First-principles data

Crystal  Case  Method  Remark  (+3/+2) charge transition level above the VBM of amorphous In2O3 [eV]
Ga_In-H complex near the a-HfO2/a-In2O3 interface  depth in a-In2O3 = 3.1 Å, relative to interface 1  HISS  one site in one model; a metastable level in HSE06; the glass itself may hold the carrier; the same calculation in HSE06 missed its lab check  2.65